{"compound": "Ti₅Pt₃", "space_group": "Im-3m, No. 229", "method": "r2SCAN", "density of states N(E) averaged over approximately EF ± 0.2 eV [states/eV per atom]": 0.887}
{"compound": "Be₂Zn₄Se₂TeS₃", "space_group": "Cm, No. 8", "method": "r2SCAN", "formation energy [eV/atom]": -0.85}